First-principles data

Within rVV10, monoclinic Mg2MnIBr5 (Cm, monoclinic) is found to have an average volume per atom of 28.3 Å³/atom. Within PET-OMat-S (machine-learned potential), orthorhombic CaTi2In3Ga (Fmm2, orthorhombic) is found to have an average volume per atom of 21.4 Å³/atom. InTeS (Cmcm) was studied in DFT (LDA), where its average volume per atom equals 25.3 Å³/atom. trigonal CdZn2S2Te (P3m1, trigonal) was studied in Stillinger-Weber (force field), where its average volume per atom equals 24.4 Å³/atom.